With LAK on r2SCAN geometries, we obtain for an O atom (bonded to 1 In, 1 Ga and 1 Zn; 3.67 Å from the defect) at interstitial H (charge -1; as a hydroxyl; nearest metals Ga at 2.4 Å, In at 2.5 Å, Zn at 2.5 Å, In at 2.8 Å and In at 2.8 Å) in a-InGaZnO4 obtained at a quenching rate of 270 K ps⁻¹ (remark: such values missed their lab check; a learned potential made the glass; metals trap two of the electrons, and in HSE06 such forms are almost never as stable as charge +1; includes a lasting rearrangement of the glass) an electric quadrupole coupling constant C_Q of the O-17 nucleus of 5.32 MHz.